DFT results

Formula & Symmetry & Functional & Remark & Intrinsic thermopower at 300 K [μV/K] & Intrinsic thermopower at 600 K [μV/K] & Intrinsic thermopower at 900 K [μV/K] \\
\hline
Y$_2$MgGe$_2$ & P4/mbm & r²SCAN with spin–orbit coupling & The undoped crystal's own electrons and holes change the coefficient by 10 μV/K or more up to 10²¹ per cm³ at 300 K, up to 10²¹ at 600 K and up to 10²¹ at 900 K, and the second set's often at heavier doping and lower temperature too. Those values hang on the overlap, and on giving electrons and holes the same relaxation time. r2SCAN can close a real gap. HSE06 gives these bands no gap & 2 & 4 & 7 \\